Q: What does r²SCAN+rVV10 give for CeSe4Br6 [P-1]?
A: The electron effective mass in a direction tilted 6 degrees from the c axis is 5.1 m₀ and the m_e* at 3° from b is 13 m₀.

Task: estimate the r²SCAN+rVV10 result for Cs2LaPuSe4 [P2/m].
Answer: electron effective mass along [010] 3.1 m₀ and electron effective mass at 13° from [101] 39 m₀

Task: estimate the r²SCAN+U result for monoclinic Cr1 Mg2 O6 Ta1 [P2_1/m].
Answer: electron effective mass at 12° from [101] 0.70 m₀, electron effective mass at 15° from [10−1] 1.4 m₀ and electron effective mass along [010] 2.2 m₀

Task: estimate the r2SCAN result for rhombohedral Ga2 O5 Zn2 [R3m].
Answer: conduction-band effective mass parallel to the ab plane 0.24 m₀ and electron effective mass along the c axis 0.25 m₀

Task: estimate the r2SCAN result for monoclinic K3 Mg2 S6 U1 [C2/m].
Answer: m_e* at 2° from a 6.4 m₀, electron effective mass along [010] 6.4 m₀ and electron effective mass at 2° from c* 12 m₀

Q: What does r2SCAN give for rhombohedral Au1 La1 O1 [R-3m]?
A: The conduction-band effective mass parallel to the ab plane is 0.46 m₀ and the electron effective mass along the c axis is 2.1 m₀.

Task: estimate the r²SCAN+rVV10 result for orthorhombic Cl2 Cu1 N4 S4 [Pnma].
Answer: electron effective mass along [010] 8.3 m₀ and electron effective mass along the c axis 27 m₀

Task: estimate the r2SCAN result for orthorhombic Hf3 Li14 O14 Rb2 [Immm].
Answer: electron effective mass along [010] 0.66 m₀, electron effective mass along the c axis 0.81 m₀ and conduction-band effective mass along a 1.1 m₀

Task: estimate the r2SCAN result for monoclinic Li2 S3 Sn2 [C2/m].
Answer: electron effective mass at 10° from [10−1] 0.21 m₀, electron effective mass at 29° from c* 0.39 m₀ and electron effective mass along [010] 0.46 m₀

Q: What does r²SCAN+rVV10 give for rhombohedral Al2 Br8 Ga1 Rb1 [R-3]?
A: The conduction-band effective mass parallel to the ab plane is 0.44 m₀ and the electron effective mass along the c axis is 0.94 m₀.

Task: estimate the r²SCAN+U result for Li2ScTiO4 [Imm2].
Answer: conduction-band effective mass along a 0.59 m₀, electron effective mass along [010] 0.73 m₀ and electron effective mass along the c axis 4.3 m₀

Q: What does r2SCAN give for trigonal Cd1 F6 Pb1 Zn1 [P-31c]?
A: The conduction-band effective mass parallel to the ab plane is 0.60 m₀ and the electron effective mass along the c axis is 0.72 m₀.

Q: What does r²SCAN+U give for monoclinic Fe1 O12 Ti1 V4 [C2]?
A: The conduction-band effective mass along a is 2.8 m₀, the electron effective mass along [010] is 4.5 m₀ and the effective electron mass along c* is 25 m₀.

Task: estimate the r2SCAN result for rhombohedral Cs2 F12 Ga3 Tl1 [R-3m].
Answer: conduction-band effective mass parallel to the ab plane 1.0 m₀ and electron effective mass along the c axis 17 m₀

Task: estimate the r²SCAN+U result for monoclinic F4 Mn1 Tl1 [C2/c].
Answer: electron effective mass at 10° from the normal to the bc plane 2.6 m₀, electron effective mass in a direction tilted 10 degrees from the c axis 6.4 m₀ and electron effective mass along [010] 11 m₀

Task: estimate the r2SCAN result for monoclinic Fr1 H3 Zn1 [P2_1/c].
Answer: electron effective mass along [010] 0.33 m₀, electron effective mass in a direction tilted 2 degrees from the c axis 0.73 m₀ and electron effective mass at 2° from the normal to the bc plane 11 m₀